Calculated properties

SiO2(101) (α-cristobalite, 4.9 single silanols/nm²), reaction O-AlMe2* + iPrOH → O-AlMe(OiPr)* + CH4 (co-reactant's ligand exchange; following O-H* + AlMe3 → O-AlMe2* + CH4; the grafted Al is bonded to one O and one OH of the surface), 1.63 nm² surface cell by transition-state theory on r2SCAN+rVV10 (remark: this method missed its lab check on barriers) -> log10(k_f/s⁻¹) at 100 °C starting from the adsorbed pre-reaction complex 3.1, log10(k_f/s⁻¹) at 200 °C starting from the adsorbed pre-reaction complex 5.2, log10(k_f/s⁻¹) at 300 °C starting from the adsorbed pre-reaction complex 6.5, log10(k_f/s⁻¹) at 400 °C starting from the adsorbed pre-reaction complex 7.4